Computed values

r²SCAN predicts that N substituting for O, with F added, near the a-SiO₂/a-InGaZnO₄ interface (depth in a-InGaZnO₄ = 3.0 Å, relative to interface 1) (remark: one site in one model; one charge is only metastable; includes a wider rearrangement of the stack; an unsure charge correction; its depth differs with its charge; the same calculation in HSE06 missed its lab check) has a trap energy ET − EV for the +5/+4 transition, with respect to the a-InGaZnO₄ valence band of -2.24 eV and a trap energy ET − EV for the +4/+3 transition, with respect to the a-InGaZnO₄ valence band of 3.05 eV.